DFT results

r²SCAN predicts that an In atom (bonded to 5 O; to 6 O without the defect; 2.70 Å from the defect) at an O vacancy (charge 0; the missing O was bonded to 2 In and 1 Ga; nearest metals Ga at 1.8 Å, In at 1.8 Å, In at 2.7 Å, Ga at 2.9 Å and Zn at 3.3 Å) in amorphous InGaZnO4 of low density (5.53 g/cm³) (remark: not checked against measurements; a learned potential made the glass; with the core hole its sign may differ) has an initial-state ΔBE(In 1s) vs. the In mean in the defect-free film of 0.23 eV and a change in the atom's initial-state In 1s binding energy on introducing the defect of 0.33 eV.